Calculated properties

| Formula | Space group | System | Functional | Remark | Result |
|---|---|---|---|---|---|
| VNbCo$_6$ | P-6m2, #187 | lattice parameters set to VCrCo$_6$ values | DFT-r2SCAN | - | density of states N(E) averaged over approximately E$_F$ ± 0.2 eV 0.700 states/eV per atom |
| ZrPdCuTl | F-43m, #216 | lattice parameters set to ZrPdAuTl values | OFR2 | - | density of states N(E) averaged over approximately E$_F$ ± 0.2 eV 0.421 states/eV per atom; average electron speed at the Fermi level 4.952 10⁵ m/s |
| copper | - | - | DFT (LDA) | - | density of states N(E) averaged over approximately E$_F$ ± 0.2 eV 0.287 states/eV per atom; average electron speed at the Fermi level 11.19 10⁵ m/s |
| La$_3$PdGa$_5$ | P-62m, #189 | - | DFT-r2SCAN | - | density of states N(E) averaged over approximately E$_F$ ± 0.2 eV 0.503 states/eV per atom |
| Nb$_4$GaC$_2$ | R-3m, #166 | - | DFT-PBEsol | - | density of states N(E) averaged over approximately E$_F$ ± 0.2 eV 0.413 states/eV per atom; G$_{VRH}$ 102.3 GPa; Hill Young's modulus E$_H$ 262.9 GPa; elastic stiffness c11 377.1 GPa; elastic stiffness c12 117.7 GPa; elastic stiffness c13 130.6 GPa |
| CuAuSn | I4/mmm, #139 | biaxially strained by +1% in the (001) plane | HSE12s | - | density of states N(E) averaged over approximately E$_F$ ± 0.2 eV 0.253 states/eV per atom; strain energy E$_s$ 1.678 meV per atom; half-trace of the in-plane stress tensor (compression negative) 1.510 GPa |
| ZrNbGa | I4/mmm | +3% uniaxial strain along [110], other dimensions held | DFT-PBEsol | - | density of states N(E) averaged over approximately E$_F$ ± 0.2 eV 0.848 states/eV per atom; strain energy E$_s$ 13.33 meV per atom; uniaxial stress (tension positive) 7.774 GPa |
| Ti$_3$Mo$_5$ | Im-3m, #229 | lattice parameters set to V$_3$Mo$_5$ values | DFT-PBEsol | - | density of states N(E) averaged over approximately E$_F$ ± 0.2 eV 1.143 states/eV per atom; G$_{VRH}$ 42.49 GPa; Hill Young's modulus E$_H$ 120.9 GPa; elastic stiffness c11 369.2 GPa; elastic stiffness c12 208.7 GPa; elastic stiffness c44 26.96 GPa |
| Sr$_2$Pt$_3$AuGa$_4$ | P-4m2, #115 | biaxially strained by +2% in the (001) plane | mBEEF | - | density of states N(E) averaged over approximately E$_F$ ± 0.2 eV 0.439 states/eV per atom |
| CuZnO$_2$ | P3m1, #156 | ε = +2% along [1-100], all other strain components zero | r²SCAN+rVV10 | - | density of states N(E) averaged over approximately E$_F$ ± 0.2 eV 0.707 states/eV per atom; average electron speed at the Fermi level 2.103 10⁵ m/s |
| HfPd$_2$Al | P6$_3$/mmc, #194 | - | r²SCAN+rVV10 | - | density of states N(E) averaged over approximately E$_F$ ± 0.2 eV 0.507 states/eV per atom |
| LaRu2Si2 | I4/mmm | on the lattice of URu2Si2 | DFT-HSE06 | - | density of states N(E) averaged over approximately E$_F$ ± 0.2 eV 0.310 states/eV per atom |
| ordered CaAuGa$_{1.5}$Al$_{0.5}$ | Cm, #8 | - | MS-B86bl | - | density of states N(E) averaged over approximately E$_F$ ± 0.2 eV 0.293 states/eV per atom |
| PdNi2Co2In | P3m1 | - | WC | - | density of states N(E) averaged over approximately E$_F$ ± 0.2 eV 0.971 states/eV per atom; spin polarization ratio near the Fermi energy -51.83 %; largest on-site spin moment 1.849 μ_B |
| AuCu | Pm-3m, #221 | biaxially strained by +1.2% in the (001) plane | DFT-HSE06 | - | density of states N(E) averaged over approximately E$_F$ ± 0.2 eV 0.229 states/eV per atom; average electron speed at the Fermi level 15.56 10⁵ m/s |
| V$_4$Mo$_3$Ru$_2$ | P-3m1, #164 | at a pressure of 2 GPa | DFT (LDA) | - | density of states N(E) averaged over approximately E$_F$ ± 0.2 eV 0.728 states/eV per atom |
| NbRh$_4$Al | F-43m, #216 | - | DFT (LDA) | - | density of states N(E) averaged over approximately E$_F$ ± 0.2 eV 0.821 states/eV per atom |
| Heusler Co$_2$FeSi | - | under +3.6% shear between [001] and [110] | DFT-PBEsol | doubtful: the average over energy may be far from the value at the Fermi level itself, and can even change the other way | density of states N(E) averaged over approximately E$_F$ ± 0.2 eV 1.241 states/eV per atom |
| InAl$_2$N$_2$Sb | Cm, #8 | - | DFT-HSE06 | - | density of states N(E) averaged over approximately E$_F$ ± 0.2 eV 0.164 states/eV per atom |
| CaAu5Ga2 | Immm | - | DFT-PBEsol | - | density of states N(E) averaged over approximately E$_F$ ± 0.2 eV 0.383 states/eV per atom |
| Ni$_2$Cu$_4$Al | R3m, #160 | - | DFT-PBEsol | - | density of states N(E) averaged over approximately E$_F$ ± 0.2 eV 0.649 states/eV per atom; largest on-site spin moment 0.274 μ_B |
| Mo3Co2Cu3 | P-62m | - | MS1 | - | density of states N(E) averaged over approximately E$_F$ ± 0.2 eV 0.956 states/eV per atom |
| Mo$_2$ZrS$_3$Te$_3$ | P3m1, #156 | - | r²SCAN+rVV10 | doubtful | density of states N(E) averaged over approximately E$_F$ ± 0.2 eV 0.342 states/eV per atom |
| TiRu2RhAl2 | P4mm | - | r²SCAN+rVV10 | - | density of states N(E) averaged over approximately E$_F$ ± 0.2 eV 0.314 states/eV per atom |
| AuVTe2 | R-3m | at 15 GPa | DFT-PBEsol | - | density of states N(E) averaged over approximately E$_F$ ± 0.2 eV 0.417 states/eV per atom |
| AsS2 | P-3m1 | - | rev-vdW-DF2 | - | density of states N(E) averaged over approximately E$_F$ ± 0.2 eV 0.474 states/eV per atom; average electron speed at the Fermi level 4.742 10⁵ m/s; G$_{VRH}$ 17.50 GPa; Hill Young's modulus E$_H$ 45.80 GPa; elastic stiffness c11 116.8 GPa; elastic stiffness c12 53.00 GPa |
| TiMoCo$_3$Ga$_3$ | P-4m2, #115 | - | DFT-r2SCAN | - | density of states N(E) averaged over approximately E$_F$ ± 0.2 eV 0.610 states/eV per atom |
| NbZrN2 | P-6m2 | - | DFT (LDA) | - | density of states N(E) averaged over approximately E$_F$ ± 0.2 eV 0.377 states/eV per atom |
| CrCo$_7$ | P4/mmm, #123 | biaxially strained by +1.5% in the (001) plane | TASK | - | density of states N(E) averaged over approximately E$_F$ ± 0.2 eV 1.019 states/eV per atom; spin polarization ratio near the Fermi energy -25.68 %; largest on-site spin moment 2.679 μ_B |
| Y$_3$Co | Cmcm, #63 | at a pressure of 6 GPa | DFT-r2SCAN | - | density of states N(E) averaged over approximately E$_F$ ± 0.2 eV 1.097 states/eV per atom |
| BaV$_2$SnO$_6$ | P4/mmm, #123 | - | LDA+SOC | - | density of states N(E) averaged over approximately E$_F$ ± 0.2 eV 0.374 states/eV per atom; largest on-site spin moment 0.192 μ_B; magnitude of the largest atomic orbital magnetic moment 0.006 μ_B |
| Ir$_7$Pt | Fmm2, #42 | ε = +3% along [001], all other strain components zero | DFT-r2SCAN | - | density of states N(E) averaged over approximately E$_F$ ± 0.2 eV 1.342 states/eV per atom; strain energy E$_s$ 22.41 meV per atom; uniaxial stress (tension positive) 15.61 GPa |